crystal  symmetry  functional  remark  result
Ta  Pm$\bar{3}$n  LDA  -  density of electronic states g(E) within roughly 0.2 eV on either side of the Fermi level 1.119 states/eV per atom
W$_2$TaGe$_6$  C222  HSE  doubtful: it includes the strain energy of another functional's geometry  formation energy from the elements 0.02 eV per atom